Simulation summary

Crystal & Space group & Method & Enthalpy of formation [eV per atom] \\
\hline
ZnBe15O16 & P3m1 & r²SCAN & -2.9 \\
Zn3GaAl4 & R-3m & GGA-PBEsol & 0.0 \\
Li3InBi2 & I-42d & r²SCAN+rVV10 & -0.4 \\
Li2BiSbSe4 & C2 & r²SCAN+rVV10 & -0.8 \\
nickel(III) fluoride (NiF3) & Fd-3m & r²SCAN & -1.9 \\
Cs2CuNbTe4 & Pbcm & r²SCAN & -0.8 \\
K2ZnSnSe4 & I-42m & r²SCAN & -1.0 \\
VCoAlB6 & Pbam & r²SCAN & -0.2 \\